Calculated properties

## ZrMoN (P3m1)
DFT-r2SCAN results
elastic tensor component C13: 140.2 GPa
elastic tensor component C33: 411.6 GPa
elastic tensor component C44: 85.30 GPa
unscreened plasma energy averaged over polarisation directions: 4.514 eV
intraband plasma energy for polarisation parallel to the basal plane: 4.385 eV
Drude plasma energy ħω_p along the c axis: 4.761 eV